{"compound": "B6As5Sb", "space_group": "Cm, monoclinic", "system": "-2% biaxial strain in the (001) plane", "method": "GLLB-SC", "calculated smallest valence-to-conduction band gap at the same k-point [eV]": 1.528}